Calculated properties

According to transition-state theory on optB88-vdW//r2SCAN+rVV10, RuO4 adsorbed on a full inhibitor layer of acetic acid (bound by AcOH + OH* → C2H3O2* + H2O; 3.4 per nm²), less one molecule per cell, on amorphous SiO2 with 4.1 OH per nm² (1.45 nm² cell, gas at 10 Pa) (remark: not checked against measurements; one patch of a glass that a learned potential made; the slab has a lower form; with estimated vibrations) has a log10 of the equilibrium fractional coverage by the intact molecule, ignoring reactions (250 °C) of -6.9.